Calculated properties

r2SCAN+rVV10 predicts that a neutral missing copper atom (v(Cu)) in AgCu2Zn3 (P4/mmm, no. 123) (vs. pure elements, 24 atoms/cell) has a formation enthalpy of 0.7 eV. r2SCAN meta-GGA gives a vanadium atom occupying a tantalum lattice site (site 2 of 3) in Ta5Nb2C7 (R-3m, no. 166) (doped with 6.67% vanadium) an a-axis length of 3.153 Å, a unit-cell edge length c of 54.01 Å, a ⟨dNN⟩ (dopant site, 6-fold coordination) of 2.199 Å and a change in cell volume per atom of -0.729 %. r2SCAN meta-GGA gives Lu2Rh5B4 (Fmmm, no. 69) an electronic density of states near the Fermi level (within about 0.4 eV) of 0.294 states/eV per atom. WC gives Ca2Pt6Si3 (P31m, no. 157) an electronic density of states near the Fermi level (within about 0.4 eV) of 0.389 states/eV per atom. HSE06 hybrid DFT gives neutral rhodium on the sodium site (Rh(Na)) (site 2 of 2) in Na2LiRhCl6 (R3, no. 146) (vs. pure elements, 30 atoms/cell) (remark: doubtful: it includes the strain energy of another functional's geometry) a formation enthalpy of 3.4 eV. r2SCAN+D3(BJ) gives an atomically thin sheet of Te2Se (P6_3mc, no. 186) (1 monolayer) an average nearest-neighbor distance ⟨dNN⟩ of 2.886 Å, a separation of the outermost nuclei along the surface normal of 3.446 Å and an a-axis length of 4.068 Å. r2SCAN meta-GGA predicts that the AgCu5(010) surface (Cmmm, no. 65) (10.9 Å thin film) has an average nearest-neighbor distance ⟨dNN⟩ of 2.568 Å, a slab thickness between the outermost nuclei of 9.204 Å and a closest atom–atom distance of 2.513 Å. r2SCAN meta-GGA predicts that a potassium atom occupying a strontium lattice site (K(Sr)) (site 1 of 2) in Sr2Ag2SeTeF2 (P4mm, no. 99) (substituted fraction x = 1/8) has a substitution energy E_sub of 2.5 eV. r2SCAN meta-GGA predicts that TiRhCuSn (F-43m, no. 216) has a formation enthalpy of -0.5 eV atom⁻¹. r2SCAN meta-GGA gives Zr5TaRu8Ga2 (P2/m, no. 10) a formation enthalpy of -0.7 eV atom⁻¹. BEEF-vdW predicts that the TaW5Mo4(110) surface (P4/mmm, no. 123) (6.7 Å thin film) has a computed energy band gap of 0.0 eV. HSE06 hybrid DFT gives a (100)-oriented film of CdHgS2 (~10 Å thick ({110} of the parent cubic lattice)) a valence band maximum below the vacuum level of 6.3 eV. r2SCAN+rVV10 gives the (100) surface of MgGaAs (C2) (14.8 Å film) a valence band maximum below the vacuum level of 4.5 eV. DFT (PBEsol) predicts that a (100)-oriented film of MgMnGe (thickness ≈ 8 Å) has a work function of 4.3 eV. DFT-LDA gives CsCl-type YAl a computed energy band gap of 0.0 eV. r2SCAN meta-GGA gives VTa3NbC5 (R3m, no. 160) an electronic density of states near the Fermi level (within about 0.4 eV) of 0.373 states/eV per atom. HSE06+D3 gives As2OSeS (C2/m) an average volume per atom of 20 Å3/atom. HSE06 hybrid DFT gives a neutral native copper interstitial (Cu(i)) in Ti4CuGaN2 (P-6m2, no. 187) (32-atom host supercell) an electronic density of states near the Fermi level (within about 0.4 eV) of 0.407 states/eV per atom. N12 gives the La2PtCuGe4(010) surface (Amm2, no. 38) (4.3 Å thin film) (remark: doubtful: it includes the strain energy of another functional's geometry) a specific surface energy of 1.1 J/m2. DFT (PBEsol) gives a neutral missing aluminum atom (v(Al)) (next to 1 As and 3 P) in In2Al2P3As (Cm, no. 8) (vs. pure elements, 32 atoms/cell) a formation enthalpy of 3.1 eV. WC gives a selenium atom occupying an antimony lattice site (Se(Sb)) (next to 3 Al, 1 In and 2 Sb) in In2AlSb3 (P1, no. 1) (substituted fraction x = 1/18) an electronic density of states near the Fermi level (within about 0.4 eV) of 0.385 states/eV per atom. WC gives SrNi2V2O8 (R-3, no. 148) a largest on-site spin moment of 1.405 μ_B. r2SCAN meta-GGA gives a neutral Hf vacancy (site 2 of 3) in Hf3Nb4C2N5 (Cm) (42-atom cell) an electronic density of states near the Fermi level (within about 0.4 eV) of 0.297 states/eV per atom. HSEsol gives a (110) film of Pb3S2I2 (about 12 Å thick (on the ordered crystal's own axes)) a conduction band minimum below the vacuum level of 3.5 eV.